Calculated properties

Task: estimate the transition-state theory on HSE06-D3(BJ)//r2SCAN+rVV10 result for the reaction Sn-O-H* + Sn(NMe2)4 → Sn-O-Sn(NMe2)3* + HNMe2 (next cycle's ligand exchange; following O-H* + SnCl4 → O-SnCl3* + HCl and then O-SnCl3* + H2O → O-SnCl2(OH)* + HCl and then O-SnCl2(OH)* + H2O → O-SnCl(OH)2* + HCl and then O-SnCl(OH)2* + H2O → O-Sn(OH)3* + HCl; the grafted Sn is bonded to one O and one OH of the surface) on α-cristobalite SiO2(101) surface with 4.9 single silanol groups/nm² (1.63 nm² cell) (remark: r2SCAN+rVV10 missed its lab check on barriers; a barrierless path may exist; the products lie above the transition state; the starting surface has a lower form).
Answer: log10(k/s⁻¹) from the adsorbed state at 100 °C 11.2, log10(k/s⁻¹) from the adsorbed state at 200 °C 11.7, log10(k/s⁻¹) from the adsorbed state at 300 °C 12.0 and log10(k/s⁻¹) from the adsorbed state at 400 °C 12.2